DFT results

[HSE] GaB4As2P2Sb (P1, triclinic): hole conductivity effective mass (directional harmonic mean) = 0.257 m0, excess enthalpy over a mechanical mixture of I-4 GaB4P4Sb and I-4 GaB4As4Sb = 2.878 meV/atom